Calculated properties

Compound; Symmetry; System; Functional; Remark; Result
trigonal Zn3MgO4; P3m1, trigonal; -3.6% biaxial strain in (11-20), no Poisson relaxation; DFT (PBEsol); -; "harmonic average of the effective mass of holes over crystal directions 0.780 m0; E_strain 31.63 meV/atom; average in-plane normal stress (+ tensile, − compressive) -12.26 GPa"
hexagonal Rb3Cl2I; P-6m2, hexagonal; -; DFT (PBE); -; average electron effective mass 0.40 m0
cubic NiCoSi; F-43m, cubic; -; DFT (LDA); -; net spin moment 0.4 μB per atom
orthorhombic Sb3AlAs4; Pmm2, orthorhombic; -; DFT (LDA); -; volume 24 Å^3/atom
tetragonal Zn2PbPSb; P4mm, tetragonal; at a pressure of 4 GPa; PW91; -; DOS within ~0.2 eV of EF 0.408 states/eV per atom
hexagonal MoVS2Se2; P-6m2, hexagonal; at a pressure of 4.5 GPa; PBE+D3(BJ); -; volume change -6.932 %
trigonal SnSiGe2; P3m1, trigonal; uniaxial strain ∥ [1-100]: -3%; DFT (PBE); -; ⟨ε⊥⟩ 0.724 %
monoclinic ZrHf3N4; C2/c, monoclinic; -; LAK; doubtful: it includes the strain energy of another functional's geometry; ΔHf -1.8 eV atom⁻¹
tetragonal Hf2SrBaO6; P4/mmm, tetragonal; uniaxial strain ∥ [110]: -1%; DFT (PBEsol); -; "harmonic average of the effective mass of holes over crystal directions 1.184 m0; E_strain 1.152 meV/atom; tension-positive uniaxial stress -2.625 GPa"
Zn2TiSnO6; R3; -; DFT (PBEsol); -; average electron effective mass 1.30 m0
hexagonal GaPt2Co2Ge; P-6m2, hexagonal; -; DFT (PBEsol); -; "calculated density 13.40 g cm⁻³; average nearest-neighbor distance 2.490 angstrom; lattice parameter a 4.217 angstrom; unit-cell edge length c 5.231 angstrom; avg. NN distance at the Ga site (11 neighbors) 2.645 angstrom"
rhombohedral PdFe; R-3m, rhombohedral; -; MACE-MPA-0 (machine-learned potential); without LO-TO splitting; highest optical phonon frequency at Γ 225 1/cm